{"formula": "Lu₃Ni₂B₂C₃", "sg": "I4/mmm", "xc": "DFT (r2SCAN)", "volume [Å³/atom]": 12.1}
{"formula": "K2Mn3FeSb4", "sg": "Cmme", "xc": "DFT (r2SCAN)", "volume [Å³/atom]": 27.5}